The reaction ZrCp(NMe2)3 → Zr(C5H5)(NMe2)2* + NMe2* (dissociative adsorption) on Si(100)-p(2×2), bare, with buckled dimers (A_cell = 1.18 nm²) was studied in HSE06-D3(BJ)//r2SCAN+rVV10 (remark: its k-points omit Γ, so the gap may be too wide), where its computed gap of the thin slab with its surface states (before the step) equals 0.80 eV, its highest occupied level of the slab (before the step, relative to vacuum) equals -5.50 eV, its lowest unoccupied level of the slab (before the step, relative to vacuum) equals -4.70 eV and its computed gap of the thin slab with its surface states (with the products adsorbed) equals 0.99 eV.